At the DFT-r2SCAN level, Zr2Ti2Fe2As3 [Amm2] (remark: doubtful: the cell and its end members may not have kept one structure) shows an energy of mixing from Ti4Fe2As3 and Zr4Fe2As3 in the Amm2 structure of 66.46 meV/atom.